Simulation summary

N2SSeTi in I-4m2, #119 was studied in PBE, where its ΔH_f equals 0.04 eV/atom.

Li2O6TiW in R3, #146 was studied in PBEsol, where its ΔH_f equals -2.55 eV/atom.

Within PBEsol, Se6TiZr2 in P-3m1, #164 (remark: doubtful: it includes the strain energy of another functional's geometry) is found to have a ΔH_f of -0.98 eV/atom.

Within r2SCAN+rVV10, HfNbSi8Ti2 in Amm2, #38 (remark: doubtful: it includes the strain energy of another functional's geometry) is found to have a ΔH_f of -0.53 eV/atom.

GaAlPSb in R3m was studied in PBE+D4, where its ΔH_f equals -0.22 eV/atom.

Within MS2, GeSc2Se2Te2 in C2 (remark: doubtful: it includes the strain energy of another functional's geometry) is found to have a ΔH_f of -1.04 eV/atom.

CdMg2Te6W in Pmmn, #59 was studied in PBEsol, where its ΔH_f equals -0.08 eV/atom.

half-Heusler LuPtBi in F-43m was studied in SevenNet-0 (machine-learned potential), where its ΔH_f equals -1.01 eV/atom.

Cd2Bi in Fd-3m was studied in PET-OMat-S (machine-learned potential), where its ΔH_f equals 0.12 eV/atom.

Within PBE, BaO6SrZr2 in P4/mmm, #123 (remark: doubtful: it includes the strain energy of another functional's geometry) is found to have a ΔH_f of -3.47 eV/atom.

AlMg in R-3m, #166 was studied in PBE, where its ΔH_f equals 0.02 eV/atom.

Within PET-MAD-S 1.6 (machine-learned potential), AlGa5N6 in Cm, #8 is found to have a ΔH_f of -0.84 eV/atom.